Calculated properties

silylated SiO2 (α-cristobalite, (101) face) with 2.4 –OSi(CH₃)₃ and 2.4 residual OH per nm², intact adsorbed HfF4, 0.61 nm⁻² coverage / r2SCAN on r2SCAN+rVV10 geometries (remark: one of several forms of this termination) / adsorbate-induced vacuum level shift relative to the adsorbate-free surface 0.40 eV